Calculated properties

Compound	Space group	Theory	Hole effective mass (harmonic mean over directions) [mₑ]
In4Al3P6As	Cm	DFT-LDA	0.212